Computed values

| Formula | Symmetry | Functional | Remark | Energy of formation [eV/atom] |
|---|---|---|---|---|
| Ba2AlTaO6 | P4/mmm, no. 123 | MS2 | doubtful: it includes the strain energy of another functional's geometry | -3.15 |
| zircon-type ScPO4 | I41/amd | PBE | doubtful: it includes the strain energy of another functional's geometry | -2.82 |
| WZrSb2Cl2 | P-6m2, no. 187 | PET-OMat-S (machine-learned potential) | doubtful: it includes the strain energy of another functional's geometry | -0.69 |
| BaSrTi2O6 | P4/mmm, no. 123 | PBEsol | doubtful: it includes the strain energy of another functional's geometry | -3.23 |